Relaxed structures from a DFT study of an adatom of Al on free-standing monolayer SnS (puckered)

They can include metastable forms and reference structures, such as a clean host or a free molecule. Learned potentials proposed many of the starting structures, and made any amorphous part.

A slab (AlS50Sn50, net moment 1 μB), relaxed in HSE06:
101
Lattice="19.8228 0 0 0 22.1929 0 0 0 19" pbc="T T F"
Sn 7.931 13.151 7.395
Sn 3.943 8.814 7.517
Sn 7.926 8.786 7.47
Sn 11.915 8.836 7.505
Sn 3.978 13.227 7.509
Sn 11.897 13.25 7.513
Sn 0.001 8.865 7.613
Sn 15.87 8.878 7.606
Sn 7.916 4.39 7.706
Sn 11.875 4.379 7.73
Sn 15.893 13.382 7.69
Sn 19.813 13.363 7.685
Sn 7.943 17.728 7.718
Sn 3.958 4.362 7.775
Sn 0.024 4.465 7.834
Sn 15.842 4.487 7.822
S 5.955 11.408 7.79
S 9.91 11.422 7.78
Sn 4.001 17.677 7.757
Sn 11.886 17.693 7.78
S 5.89 7.058 7.929
S 9.971 7.069 7.917
S 1.942 11.567 7.932
S 13.939 11.587 7.925
S 1.952 7.098 8.035
S 13.907 7.118 8.009
S 17.85 11.589 8.025
S 5.988 15.958 7.964
S 9.891 15.958 7.951
Sn 7.93 22.172 7.951
Sn 3.908 0.009 8.116
Sn 11.927 0.017 8.09
S 17.843 7.121 8.052
S 2.027 15.943 8.107
S 13.864 15.945 8.096
Sn 0.067 17.78 8.144
Sn 15.837 17.772 8.127
Sn 15.847 0.103 8.215
S 5.949 2.673 8.246
S 9.897 2.683 8.228
Sn 19.787 0.072 8.317
S 13.92 2.676 8.315
S 17.863 16.066 8.327
S 1.929 2.651 8.365
S 17.838 2.798 8.369
S 5.915 20.475 8.352
S 9.953 20.473 8.355
S 1.913 20.537 8.729
S 13.938 20.554 8.673
S 17.81 20.544 9.2
S 7.94 13.589 9.91
S 7.939 9.263 9.965
S 3.959 9.354 10.019
S 11.909 9.378 10.005
S 4.068 13.579 10.014
S 11.804 13.582 10.017
S 0.011 9.37 10.123
S 15.854 9.376 10.118
S 11.899 4.994 10.211
S 7.93 5.059 10.177
S 0.038 13.727 10.229
S 15.856 13.742 10.232
S 3.96 4.99 10.251
S -0.001 5.065 10.324
S 15.842 5.087 10.308
Sn 5.97 11.089 10.346
Sn 9.908 11.119 10.338
S 4.135 17.957 10.3
S 11.781 17.951 10.318
S 7.95 18.083 10.276
S 7.928 0.512 10.458
Sn 5.967 6.806 10.485
Sn 9.883 6.813 10.47
Sn 2.019 11.132 10.462
Sn 17.847 11.115 10.533
Sn 13.852 11.155 10.452
Sn 5.986 15.307 10.467
Sn 9.912 15.335 10.458
S 4.021 0.638 10.605
S 11.83 0.661 10.576
Sn 2.03 6.814 10.579
Sn 13.827 6.833 10.553
Sn 17.836 6.873 10.598
Sn 2.026 15.47 10.647
Sn 13.884 15.531 10.646
S 15.854 0.918 10.668
S 0.315 17.796 10.674
S 15.598 17.778 10.654
S 19.777 0.884 10.77
Sn 6.033 2.316 10.805
Sn 9.811 2.326 10.789
Sn 17.861 15.413 10.795
Sn 9.931 19.74 10.808
Sn 6.001 19.758 10.8
Sn 2.203 2.522 10.909
Sn 13.605 2.582 10.859
Sn 17.857 2.781 10.918
Sn 2.173 19.584 11.112
Sn 13.881 19.661 11.11
Al 16.429 20.932 11.196
Sn 19.075 20.656 11.605

A slab (AlS50Sn50, charge -2, net moment 1 μB), relaxed in HSE06:
101
Lattice="19.8228 0 0 0 22.1929 0 0 0 19" pbc="T T F"
Sn 3.97 8.871 7.115
Sn 7.93 8.866 7.059
Sn 11.895 8.866 7.06
Sn 15.853 8.871 7.117
Sn 7.946 13.229 7.062
Sn 11.878 13.231 7.065
Sn 7.923 4.341 7.249
Sn 3.983 4.417 7.236
Sn 15.84 4.418 7.239
Sn 0 8.895 7.157
Sn 3.956 13.373 7.223
Sn 15.869 13.374 7.225
Sn 11.9 4.342 7.251
Sn 0 4.433 7.259
Sn 0 13.409 7.288
S 9.912 11.407 7.357
S 5.912 11.565 7.445
S 13.912 11.567 7.448
Sn 7.94 17.746 7.354
Sn 11.882 17.745 7.355
Sn 19.82 22.092 7.397
S 5.931 7.123 7.492
S 9.913 7.133 7.453
S 13.893 7.124 7.494
S 1.973 7.153 7.532
S 17.849 7.153 7.533
Sn 4.008 17.679 7.497
Sn 15.816 17.68 7.498
Sn 7.846 22.12 7.507
Sn 11.977 22.121 7.508
S 1.976 11.622 7.55
S 17.846 11.622 7.552
S 6.04 15.918 7.588
S 13.783 15.917 7.589
S 9.911 16.015 7.613
Sn 3.827 22.121 7.617
Sn 15.994 22.122 7.617
S 9.912 2.615 7.702
S 5.935 2.656 7.728
S 13.888 2.656 7.731
S 2.005 2.76 7.725
S 17.818 2.761 7.727
Sn 0.003 17.822 7.703
S 1.971 15.99 7.8
S 17.854 15.993 7.801
S 9.912 20.454 7.841
S 5.843 20.405 7.959
S 13.979 20.405 7.96
S 1.852 20.455 8.195
S 17.967 20.457 8.197
S 3.972 9.373 9.615
S 7.913 9.35 9.553
S 11.91 9.352 9.555
S 15.851 9.373 9.618
S 7.999 13.561 9.56
S 11.825 13.563 9.562
S 3.981 5.018 9.725
S 7.945 4.999 9.711
S 11.877 4.998 9.712
S 15.842 5.019 9.728
S 0 9.387 9.666
S 4.015 13.734 9.745
S 15.81 13.737 9.748
S 0.001 0.862 9.818
S 0 5.042 9.751
S 0 13.717 9.821
Sn 9.911 11.156 9.915
S 7.96 18.137 9.897
S 11.862 18.136 9.898
S 7.915 0.509 9.988
S 11.908 0.509 9.99
Sn 5.976 6.766 10.026
Sn 9.911 6.765 9.994
Sn 13.847 6.766 10.028
Sn 5.98 11.122 9.975
Sn 13.843 11.122 9.978
S 4.2 17.739 10.011
S 15.622 17.741 10.011
S 3.927 0.614 10.072
S 15.895 0.615 10.073
Sn 2.001 6.766 10.065
Sn 17.824 6.767 10.067
Sn 2.001 11.12 10.051
Sn 17.824 11.119 10.053
Sn 9.911 15.268 10.079
Sn 5.941 15.535 10.139
Sn 13.882 15.537 10.14
Sn 9.911 2.238 10.243
Sn 5.947 2.289 10.276
Sn 13.875 2.29 10.278
Sn 2.037 2.471 10.311
Sn 17.787 2.47 10.313
Sn 1.993 15.473 10.301
Sn 17.831 15.473 10.301
S 0.005 17.876 10.266
Sn 9.911 19.867 10.323
Sn 5.868 19.699 10.423
Sn 13.953 19.699 10.424
Sn 1.673 19.994 10.745
Sn 18.15 19.989 10.744
Al 19.82 21.959 11.941

A slab (AlS50Sn50, charge -2, net moment 1 μB), relaxed in HSE06:
101
Lattice="19.8228 0 0 0 22.1929 0 0 0 19" pbc="T T F"
Sn 7.905 13.167 7.041
Sn 7.929 8.839 7.127
Sn 3.954 8.852 7.144
Sn 3.959 13.252 7.141
Sn 11.892 8.886 7.181
Sn 19.816 8.889 7.231
Sn 11.891 13.316 7.229
Sn 15.843 8.92 7.258
Sn 19.798 13.407 7.349
Sn 7.948 4.349 7.438
Sn 3.991 4.379 7.448
Sn 0.006 4.483 7.441
S 5.907 11.394 7.392
S 9.93 11.468 7.43
Sn 15.865 13.439 7.387
Sn 11.876 4.384 7.464
Sn 15.807 4.49 7.451
S 1.924 11.589 7.537
Sn 7.925 17.708 7.467
S 1.945 7.119 7.628
S 5.912 7.104 7.57
S 9.948 7.122 7.591
S 13.915 11.619 7.594
S 17.828 11.626 7.649
S 5.987 15.943 7.625
S 9.822 15.888 7.632
Sn 11.838 17.65 7.595
Sn 3.987 17.696 7.551
S 13.884 7.163 7.663
S 17.825 7.164 7.664
S 2.028 15.916 7.797
Sn 0.037 17.736 7.811
Sn 7.971 22.117 7.843
Sn 19.821 22.157 7.759
S 13.871 15.977 7.896
Sn 15.889 22.038 7.93
Sn 3.884 22.131 7.907
S 1.966 2.726 7.986
S 5.964 2.658 7.964
S 9.916 2.658 7.99
S 13.877 2.737 8.019
S 17.809 2.84 7.955
S 17.816 16.052 8.021
Sn 15.815 17.842 7.977
Sn 12.047 22.092 7.989
S 5.903 20.458 8.208
S 10.003 20.431 8.272
S 1.872 20.492 8.499
S 17.948 20.515 8.587
S 13.985 20.446 8.711
S 7.875 13.503 9.526
S 7.928 9.343 9.602
S 3.935 9.37 9.627
S 4.053 13.564 9.634
S 0.003 9.404 9.726
S 11.893 9.419 9.669
S 11.803 13.614 9.725
S 15.848 9.418 9.757
S 3.967 5.054 9.906
S 7.927 5.098 9.874
S 11.88 5.075 9.92
S 15.839 5.133 9.927
S 19.817 5.112 9.914
S 0.031 13.705 9.877
S 15.846 13.725 9.919
Sn 5.959 11.186 9.958
Sn 9.883 11.205 9.99
S 7.913 18.002 10.028
Sn 5.966 6.867 10.122
Sn 9.885 6.873 10.141
Sn 2.015 11.163 10.066
Sn 13.839 11.193 10.113
Sn 5.949 15.312 10.129
S 11.644 17.651 10.101
S 4.091 17.825 10.063
S 19.744 0.906 10.195
Sn 2.016 6.869 10.169
Sn 13.829 6.879 10.202
Sn 17.832 6.892 10.206
Sn 17.842 11.165 10.153
Sn 9.903 15.374 10.175
S 7.938 0.567 10.308
S 15.893 0.922 10.283
Sn 2.001 15.519 10.349
S 0.218 17.633 10.332
S 3.98 0.688 10.35
S 11.891 0.698 10.414
Sn 13.912 15.59 10.446
Sn 6.01 2.359 10.523
Sn 2.12 2.543 10.525
Sn 17.85 2.755 10.511
Sn 17.857 15.411 10.493
S 15.69 17.738 10.506
Sn 9.863 2.364 10.55
Sn 13.741 2.571 10.573
Sn 5.888 19.59 10.615
Sn 9.97 19.544 10.668
Sn 1.646 19.707 10.953
Sn 18.69 20.819 11.025
Sn 14.091 19.713 11.214
Al 16.174 21.487 11.959

A slab (AlS50Sn50, charge -2, net moment 1 μB), relaxed in HSE06:
101
Lattice="19.8228 0 0 0 22.1929 0 0 0 19" pbc="T T F"
Sn 7.935 8.832 7.01
Sn 3.978 8.852 7.009
Sn 7.9 13.205 6.959
Sn 3.957 13.256 7.03
Sn 0.003 8.891 7.075
Sn 11.883 8.873 7.061
Sn 15.841 8.91 7.104
Sn 11.859 13.306 7.075
Sn 15.844 13.401 7.211
Sn 19.808 13.371 7.165
Sn 7.94 4.335 7.281
Sn 3.997 4.377 7.267
Sn 11.886 4.367 7.314
Sn 0.047 4.488 7.254
Sn 15.836 4.466 7.28
S 5.91 11.437 7.299
S 9.881 11.467 7.319
Sn 7.908 17.737 7.339
S 5.934 7.097 7.437
S 1.952 11.554 7.396
S 13.88 11.596 7.439
Sn 11.838 17.665 7.45
Sn 3.958 17.759 7.417
S 1.969 7.136 7.473
S 9.942 7.101 7.467
S 13.879 7.152 7.513
S 17.826 7.163 7.498
S 17.832 11.607 7.478
S 9.813 15.921 7.52
S 5.941 15.997 7.529
S 1.999 15.982 7.634
Sn 15.799 17.695 7.648
Sn 19.809 17.747 7.628
Sn 7.972 22.12 7.639
Sn 15.806 22.076 7.565
Sn 19.711 22.095 7.639
S 17.864 2.831 7.744
S 13.808 15.885 7.691
Sn 3.853 22.146 7.691
S 5.956 2.629 7.783
S 9.923 2.645 7.807
S 1.987 2.731 7.802
S 13.893 2.706 7.833
S 17.839 15.953 7.784
Sn 12.041 22.032 7.793
S 5.9 20.469 7.994
S 9.986 20.405 8.081
S 1.828 20.459 8.23
S 17.749 20.511 8.355
S 14.021 20.414 8.459
S 7.916 9.334 9.492
S 3.955 9.359 9.5
S 11.879 9.403 9.55
S 3.998 13.616 9.527
S 7.86 13.57 9.452
S 0.003 9.389 9.572
S 15.844 9.416 9.602
S 11.761 13.589 9.57
S 3.981 5.047 9.725
S 7.928 5.046 9.729
S 0.015 5.107 9.734
S 0.048 13.682 9.686
S 15.833 13.683 9.741
S 11.9 5.028 9.781
S 15.86 5.097 9.757
Sn 2.009 11.147 9.926
Sn 5.961 11.141 9.854
Sn 9.89 11.19 9.875
S 4.028 17.965 9.947
S 7.89 18.039 9.896
S 15.986 0.828 9.996
S 0.005 0.882 10.046
Sn 2.028 6.848 10.015
Sn 5.969 6.83 9.985
Sn 9.892 6.812 10.01
Sn 13.85 6.836 10.049
Sn 17.854 6.869 10.037
Sn 13.836 11.187 9.963
Sn 17.839 11.158 9.988
Sn 5.933 15.327 10.017
S 11.704 17.721 9.957
S 7.937 0.544 10.111
S 3.954 0.628 10.147
Sn 9.916 15.4 10.051
S 11.899 0.655 10.211
Sn 1.953 15.504 10.161
S 15.724 17.547 10.162
S 0.107 17.744 10.153
Sn 5.984 2.311 10.338
Sn 17.849 2.693 10.299
Sn 17.828 15.408 10.286
Sn 13.887 15.55 10.257
Sn 9.878 2.333 10.363
Sn 2.11 2.514 10.359
Sn 13.798 2.465 10.372
Sn 5.904 19.699 10.431
Sn 9.98 19.563 10.498
Al 17.074 20.898 10.565
Sn 1.717 19.667 10.674
Sn 14.583 19.764 10.949
Sn 19.319 21.512 12.041

A slab (AlS50Sn50, charge +2, net moment 1 μB), relaxed in rev-vdW-DF2:
101
Lattice="20.2639 0 0 0 21.2164 0 0 0 19" pbc="T T F"
Sn 0.035 4.387 7.592
Sn 16.176 4.387 7.592
Sn 4.084 8.544 7.631
Sn 12.128 8.544 7.631
Sn 0.022 8.594 7.578
Sn 16.189 8.594 7.577
Sn 0.022 12.776 7.597
Sn 4.083 12.782 7.645
Sn 12.128 12.782 7.645
Sn 16.189 12.777 7.598
Sn 0.037 16.961 7.617
Sn 16.174 16.962 7.618
Sn 4.051 0.09 7.712
Sn 8.106 0.054 7.701
Sn 12.16 0.09 7.713
Sn 16.228 0.08 7.699
Sn 20.247 0.08 7.698
Sn 4.067 4.305 7.67
Sn 8.106 4.281 7.682
Sn 12.145 4.305 7.67
Sn 8.106 8.52 7.663
Sn 8.106 12.779 7.684
Sn 4.078 17.049 7.694
Sn 8.106 17.046 7.7
Sn 12.133 17.049 7.694
S 18.238 19.426 7.92
S 18.238 2.619 8.027
S 2.034 6.76 8.042
S 14.178 6.76 8.043
S 18.237 6.813 7.978
S 2.056 10.985 8.023
S 14.155 10.985 8.024
S 18.237 10.994 7.989
S 18.237 15.204 8.017
S 1.993 2.527 8.091
S 6.068 2.497 8.106
S 10.144 2.497 8.107
S 14.219 2.527 8.092
S 6.081 6.72 8.075
S 10.131 6.72 8.075
S 6.088 10.965 8.077
S 10.123 10.966 8.078
S 2.052 15.216 8.066
S 6.085 15.241 8.087
S 10.127 15.241 8.088
S 14.159 15.217 8.067
S 1.987 19.507 8.073
S 6.063 19.494 8.113
S 10.148 19.494 8.114
S 14.224 19.507 8.073
S 16.25 4.744 10.19
S 20.225 4.743 10.191
S -0.002 8.902 10.161
S 4.039 8.851 10.221
S 12.172 8.851 10.221
S 16.213 8.902 10.161
S 0.014 13.072 10.181
S 4.065 13.086 10.233
S 12.146 13.087 10.234
S 16.197 13.073 10.181
S 0.004 17.289 10.23
S 16.208 17.29 10.231
S 4.001 0.425 10.297
S 8.105 0.382 10.284
S 12.21 0.426 10.299
S 16.244 0.443 10.308
S 20.231 0.443 10.307
S 4.026 4.649 10.255
S 8.106 4.615 10.265
S 12.186 4.648 10.255
S 8.106 8.84 10.25
S 8.105 13.096 10.269
S 4.03 17.372 10.271
S 8.105 17.355 10.285
S 12.181 17.372 10.271
Sn 18.238 18.813 10.383
Sn 18.238 2.98 10.557
Sn 2.131 6.602 10.615
Sn 14.081 6.601 10.616
Sn 18.237 6.741 10.559
Sn 2.041 10.711 10.6
Sn 6.097 10.657 10.648
Sn 10.114 10.657 10.649
Sn 14.17 10.712 10.6
Sn 18.237 10.737 10.57
Sn 18.238 14.826 10.595
Sn 2.063 14.856 10.635
Sn 14.148 14.856 10.636
Sn 2.056 19.214 10.645
Sn 14.155 19.214 10.646
Sn 6.098 2.175 10.681
Sn 10.112 2.174 10.681
Sn 2.117 2.376 10.668
Sn 14.094 2.376 10.669
Sn 6.115 6.429 10.651
Sn 10.097 6.428 10.651
Sn 6.09 14.908 10.658
Sn 10.12 14.908 10.659
Sn 6.081 19.147 10.684
Sn 10.129 19.147 10.684
Al 18.238 0.147 11.423

A slab (AlS50Sn50, charge +1), relaxed in rev-vdW-DF2:
101
Lattice="20.2639 0 0 0 21.2164 0 0 0 19" pbc="T T F"
Sn 0.045 4.364 7.294
Sn 16.166 4.364 7.294
Sn 0.02 8.573 7.319
Sn 16.191 8.573 7.319
Sn 0.018 12.771 7.336
Sn 16.193 12.771 7.337
Sn 0.026 16.975 7.335
Sn 16.186 16.976 7.336
Sn 4.036 0.071 7.421
Sn 8.106 0.051 7.431
Sn 12.176 0.07 7.421
Sn 16.25 0.093 7.397
Sn 20.225 0.094 7.398
Sn 4.06 4.285 7.406
Sn 8.106 4.277 7.418
Sn 12.152 4.285 7.407
Sn 4.085 8.539 7.37
Sn 8.106 8.516 7.401
Sn 12.127 8.539 7.37
Sn 4.079 12.782 7.383
Sn 8.105 12.788 7.415
Sn 12.132 12.783 7.383
Sn 8.106 17.05 7.429
Sn 4.064 17.052 7.42
Sn 12.147 17.052 7.42
S 18.237 2.592 7.617
S 18.238 19.456 7.61
S 2.044 6.758 7.749
S 14.167 6.759 7.749
S 18.238 6.781 7.688
S 2.052 10.978 7.746
S 14.16 10.978 7.746
S 18.238 10.985 7.715
S 18.238 15.201 7.725
S 2 2.506 7.798
S 6.069 2.485 7.816
S 10.143 2.484 7.816
S 14.211 2.506 7.8
S 6.085 6.713 7.792
S 10.126 6.714 7.792
S 6.094 10.978 7.796
S 10.117 10.979 7.796
S 2.044 15.218 7.774
S 14.168 15.218 7.773
S 6.075 15.251 7.806
S 10.136 15.25 7.806
S 1.977 19.504 7.776
S 6.064 19.486 7.821
S 10.147 19.486 7.821
S 14.234 19.502 7.776
S 16.233 4.692 9.88
S 20.242 4.691 9.881
S 4.049 8.849 9.949
S 12.162 8.851 9.949
S 16.215 8.877 9.894
S 20.26 8.877 9.894
S 0.007 13.076 9.911
S 16.204 13.076 9.911
S 16.222 17.302 9.928
S 20.253 17.303 9.928
S 3.997 0.393 10.001
S 8.106 0.379 10.007
S 12.215 0.392 10.001
S 16.337 0.448 10.003
S 20.137 0.449 10.004
S 4.03 4.624 9.98
S 8.106 4.597 9.994
S 12.181 4.624 9.98
S 8.105 8.842 9.977
S 4.056 13.092 9.961
S 8.105 13.114 9.991
S 12.155 13.092 9.961
S 4.013 17.38 9.994
S 8.106 17.358 10.006
S 12.198 17.379 9.994
Sn 18.238 18.939 10.11
Sn 18.237 2.695 10.189
Sn 2.076 6.5 10.32
Sn 14.135 6.5 10.32
Sn 18.237 6.589 10.264
Sn 2.036 10.677 10.318
Sn 14.175 10.677 10.318
Sn 18.238 10.694 10.292
Sn 18.238 14.85 10.301
Sn 2.044 14.869 10.342
Sn 14.168 14.87 10.342
Sn 2.018 19.197 10.341
Sn 14.193 19.197 10.341
Sn 2.02 2.244 10.373
Sn 6.077 2.166 10.385
Sn 10.135 2.166 10.385
Sn 14.193 2.242 10.374
Sn 6.091 6.405 10.365
Sn 10.121 6.405 10.365
Sn 6.089 10.647 10.364
Sn 10.122 10.647 10.364
Sn 6.084 14.91 10.372
Sn 10.127 14.909 10.372
Sn 6.073 19.151 10.389
Sn 10.139 19.151 10.389
Al 18.237 0.106 11.706

A slab (AlS50Sn50, net moment 1 μB), relaxed in rev-vdW-DF2:
101
Lattice="20.2639 0 0 0 21.2164 0 0 0 19" pbc="T T F"
Sn 0.01 0.074 7.192
Sn 4.09 4.311 7.226
Sn 16.189 4.308 7.23
Sn 0.006 8.538 7.211
Sn 4.087 8.536 7.224
Sn 8.137 8.545 7.242
Sn 12.136 8.542 7.242
Sn 16.189 8.536 7.225
Sn 0.005 12.755 7.226
Sn 4.082 12.777 7.237
Sn 16.191 12.774 7.235
Sn 4.051 0.105 7.327
Sn 8.106 0.056 7.318
Sn 12.173 0.055 7.322
Sn 16.231 0.097 7.336
Sn 0.009 4.322 7.26
Sn 8.119 4.285 7.285
Sn 12.156 4.284 7.285
Sn 8.12 12.797 7.265
Sn 12.151 12.798 7.265
Sn 0.002 16.973 7.256
Sn 4.072 17.019 7.302
Sn 16.2 17.015 7.309
Sn 8.116 17.066 7.311
Sn 12.157 17.062 7.31
S 2.045 6.748 7.599
S 6.108 6.732 7.621
S 10.136 6.704 7.634
S 14.166 6.732 7.62
S 18.231 6.749 7.598
S 2.045 10.97 7.594
S 6.109 10.978 7.615
S 10.134 10.979 7.634
S 14.163 10.977 7.612
S 18.231 10.97 7.594
S 2.046 15.199 7.627
S 14.195 15.229 7.647
S 18.228 15.195 7.626
S 1.949 19.505 7.616
S 18.331 19.505 7.632
S 2.053 2.542 7.651
S 6.074 2.468 7.667
S 10.137 2.464 7.674
S 14.2 2.471 7.668
S 18.228 2.54 7.654
S 6.075 15.235 7.651
S 10.136 15.263 7.666
S 6.052 19.481 7.687
S 10.138 19.459 7.697
S 14.225 19.479 7.693
S 0.008 0.603 9.805
S 8.107 4.608 9.85
S 0.007 4.667 9.829
S 4.066 4.651 9.797
S 16.21 4.651 9.8
S 0.006 8.852 9.781
S 4.07 8.862 9.791
S 8.123 8.856 9.812
S 12.152 8.855 9.812
S 16.204 8.863 9.792
S 0.006 13.047 9.798
S 4.064 13.068 9.809
S 8.108 13.113 9.835
S 12.163 13.11 9.833
S 16.21 13.066 9.808
S 0.005 17.233 9.84
S 4.001 0.383 9.901
S 8.096 0.369 9.89
S 12.178 0.368 9.892
S 16.272 0.387 9.908
S 12.165 4.61 9.85
S 4.015 17.338 9.887
S 16.248 17.314 9.894
S 8.088 17.356 9.885
S 12.186 17.352 9.884
Sn 1.985 19.087 10.144
Sn 6.066 2.176 10.24
Sn 10.139 2.169 10.245
Sn 14.206 2.177 10.241
Sn 2.111 2.357 10.24
Sn 18.16 2.362 10.238
Sn 6.102 6.441 10.192
Sn 10.136 6.411 10.208
Sn 14.171 6.443 10.192
Sn 2.035 6.48 10.175
Sn 18.241 6.483 10.173
Sn 2.034 10.665 10.165
Sn 6.091 10.66 10.185
Sn 10.14 10.656 10.206
Sn 14.184 10.665 10.183
Sn 18.239 10.666 10.165
Sn 2.02 14.859 10.195
Sn 6.066 14.893 10.217
Sn 10.141 14.9 10.229
Sn 14.217 14.902 10.216
Sn 18.25 14.862 10.195
Sn 18.29 19.093 10.165
Sn 10.139 19.135 10.264
Sn 6.071 19.17 10.252
Sn 14.208 19.158 10.256
Al 0.033 20.558 11.808

A slab (AlS50Sn50, charge -1), relaxed in r2SCAN+rVV10:
101
Lattice="19.7938 0 0 0 21.7673 0 0 0 19" pbc="T T F"
Sn 7.905 12.916 7.195
Sn 3.942 8.644 7.327
Sn 7.922 8.606 7.274
Sn 11.9 8.667 7.345
Sn 3.954 12.992 7.33
Sn 11.879 13.031 7.361
Sn 0 8.705 7.464
Sn 15.84 8.724 7.473
Sn 7.927 4.249 7.632
S 5.91 11.158 7.614
S 9.905 11.196 7.625
Sn 15.864 13.18 7.605
Sn 19.77 13.155 7.581
Sn 3.964 4.249 7.683
Sn 11.88 4.248 7.68
Sn 7.918 17.419 7.67
Sn 0.019 4.375 7.752
Sn 15.829 4.375 7.763
S 5.887 6.894 7.801
S 9.962 6.905 7.808
S 1.922 11.342 7.807
S 13.917 11.37 7.826
Sn 3.963 17.397 7.772
Sn 11.858 17.354 7.8
S 1.948 6.936 7.927
S 13.887 6.961 7.932
S 17.818 11.361 7.934
S 9.829 15.609 7.866
S 5.965 15.656 7.874
S 17.812 6.979 7.978
Sn 7.945 21.716 8.04
S 1.984 15.656 8.117
S 13.866 15.638 8.153
Sn 0.032 17.498 8.22
Sn 3.874 21.749 8.194
Sn 11.983 21.706 8.242
S 5.952 2.563 8.257
S 9.901 2.568 8.264
Sn 15.809 17.501 8.253
S 1.928 2.588 8.373
S 13.914 2.591 8.375
S 17.822 2.742 8.415
S 17.824 15.759 8.387
Sn 15.832 21.761 8.362
Sn 19.725 21.762 8.382
S 9.972 20.022 8.506
S 5.893 20.052 8.463
S 1.901 20.109 8.933
S 13.931 20.087 9.039
S 17.786 20.085 9.478
S 7.887 13.254 9.693
S 7.921 9.1 9.754
S 3.954 9.171 9.817
S 11.877 9.206 9.834
S 4.053 13.292 9.833
S 11.763 13.296 9.864
S 0.024 9.194 9.97
S 15.818 9.208 9.982
S 3.977 4.93 10.137
S 11.874 4.932 10.136
S 7.923 4.987 10.072
S 0.041 13.404 10.129
S 0.015 5.02 10.228
S 15.822 5.029 10.235
Sn 5.971 10.959 10.191
Sn 9.882 10.993 10.204
S 15.826 13.409 10.156
S 7.915 17.645 10.25
Sn 2.033 10.96 10.349
S 11.677 17.356 10.315
S 4.117 17.489 10.303
Sn 5.982 6.764 10.372
Sn 9.863 6.763 10.376
Sn 13.81 10.989 10.364
Sn 5.964 15.019 10.382
Sn 9.9 15.081 10.406
S 7.927 0.499 10.536
Sn 2.054 6.779 10.482
Sn 13.797 6.783 10.487
Sn 17.818 6.822 10.534
Sn 17.819 10.944 10.451
S 4.016 0.654 10.665
S 11.825 0.672 10.695
S 15.871 1.008 10.733
Sn 2.015 15.175 10.663
Sn 13.846 15.227 10.716
S 0.273 17.347 10.75
S 19.777 0.983 10.761
Sn 6.04 2.319 10.832
Sn 9.804 2.332 10.841
Sn 17.824 15.064 10.839
S 15.612 17.297 10.777
Sn 2.237 2.589 10.92
Sn 13.6 2.608 10.927
Sn 9.952 19.203 10.923
Sn 5.944 19.267 10.886
Sn 17.844 2.872 10.973
Sn 2.006 19.206 11.343
Sn 14.072 19.278 11.523
Al 16.435 20.657 11.462
Sn 19.085 20.489 11.805

A slab (AlS50Sn50, charge -1), relaxed in rev-vdW-DF2:
101
Lattice="20.2639 0 0 0 21.2164 0 0 0 19" pbc="T T F"
Sn 8.062 8.466 7.233
Sn 8.121 12.688 7.221
Sn 4.031 8.49 7.289
Sn 12.178 8.48 7.297
Sn 0.004 8.553 7.436
Sn 16.214 8.564 7.435
Sn 4.056 12.759 7.379
Sn 12.163 12.774 7.369
Sn 8.057 4.17 7.535
Sn 4.024 4.181 7.602
Sn 12.056 4.273 7.582
S 6.113 10.837 7.572
S 10.142 10.891 7.577
Sn 16.233 12.896 7.626
Sn 20.241 12.888 7.616
Sn 0.017 4.292 7.655
Sn 16.227 4.299 7.669
S 10.234 6.605 7.69
S 6.008 6.674 7.704
Sn 8.111 17.062 7.671
S 2.009 6.73 7.839
S 14.214 6.733 7.824
S 14.235 11.047 7.782
S 1.985 11.051 7.786
Sn 4.057 17.001 7.8
Sn 12.16 17.01 7.804
S 18.242 6.771 7.881
S 18.239 11.02 7.894
S 6.115 15.244 7.871
S 10.091 15.23 7.855
Sn 8.089 21.208 7.905
Sn 3.916 0 8.084
S 6.056 2.405 8.111
S 10.104 2.447 8.093
S 2.053 15.172 8.126
S 14.205 15.222 8.128
Sn 12.243 21.196 8.1
Sn 16.096 0.225 8.21
S 14.299 2.401 8.225
Sn 0.032 17.094 8.239
Sn 16.195 17.138 8.243
Sn 20.126 0.01 8.29
S 1.959 2.441 8.257
S 18.262 2.634 8.323
S 6.008 19.462 8.304
S 10.186 19.45 8.323
S 18.24 15.313 8.363
S 1.91 19.522 8.821
S 14.27 19.561 8.891
S 18.293 19.43 9.408
S 8.153 8.754 9.749
S 4.068 8.896 9.823
S 12.143 8.888 9.829
S 8.104 12.903 9.752
S 4.231 12.879 9.914
S 12.03 12.917 9.907
S 8.085 4.773 10.024
S 0.041 8.904 9.988
S 16.176 8.903 9.99
S 4.077 4.733 10.102
S 12.17 4.696 10.095
S 16.188 4.845 10.181
S 0.043 4.853 10.169
Sn 6.125 10.735 10.186
Sn 10.122 10.749 10.19
S 0.019 12.988 10.203
S 16.202 12.989 10.214
Sn 6.113 6.605 10.311
Sn 10.062 6.608 10.295
S 8.111 17.225 10.281
S 8.1 0.407 10.444
Sn 2.103 6.638 10.427
Sn 14.131 6.631 10.413
Sn 2.084 10.706 10.356
Sn 14.127 10.718 10.351
Sn 18.236 10.696 10.447
Sn 6.125 14.756 10.43
Sn 10.151 14.797 10.432
S 4.23 17.015 10.362
S 11.984 16.979 10.352
Sn 18.243 6.662 10.467
S 4.089 0.537 10.602
S 12.083 0.578 10.6
S 20.221 0.916 10.711
S 16.319 0.958 10.677
Sn 6.142 2.261 10.717
Sn 10.038 2.291 10.706
Sn 2.072 14.782 10.707
Sn 14.167 14.849 10.717
Sn 2.245 2.511 10.835
Sn 13.939 2.539 10.807
S 0.311 16.853 10.792
S 15.978 16.855 10.789
Sn 6.087 18.929 10.811
Sn 10.176 18.904 10.831
Sn 18.283 2.819 10.927
Sn 18.232 14.734 10.855
Sn 2.072 18.823 11.302
Al 16.856 20.014 11.285
Sn 14.363 18.887 11.439
Sn 19.518 19.85 11.779
